Simulation summary

formula & symmetry & case & theory & max. atomic spin moment m$_s$ [μB] & max. abs. orbital moment on a single atom [μB] \\
\hline
thulium orthovanadate (TmVO$_4$) & I4$_1$/amd & (110)-oriented surface, thickness t = 5.0 Å & PBEsol+SOC & 1.624 & 2.791 \\